{"compound": "bare Ru(0001) versus hydroxylated monoclinic HfO2(-111), with 2.3 terminal OH and 2.3 bridging OH per nm²", "system": "initial uptake of tricarbonyl(trimethylenemethane)ruthenium with no inhibitor, precursor at 10 Pa", "method": "transition-state theory on r2SCAN+rVV10 (no better than guessing on published processes)", "remark": "this method missed its lab check on sticking probabilities; first steps on ideal surfaces, not a film's selectivity; the limits are for a further step that takes 1 s or no time; this approach missed its lab check on selectivity; uptake on Ru(0001) may be too high", "lower limit of log10 of the uptake rate on Ru(0001) over that on crystalline HfO2 (150 °C)": 3.5, "lower limit of log10 of the uptake rate on Ru(0001) over that on crystalline HfO2 (250 °C)": 4.0, "lower limit of log10 of the uptake rate on Ru(0001) over that on crystalline HfO2 (350 °C)": 4.3, "upper limit of log10 of the uptake rate on Ru(0001) over that on crystalline HfO2 (150 °C)": 7.9, "upper limit of log10 of the uptake rate on Ru(0001) over that on crystalline HfO2 (250 °C)": 10.0, "upper limit of log10 of the uptake rate on Ru(0001) over that on crystalline HfO2 (350 °C)": 9.9}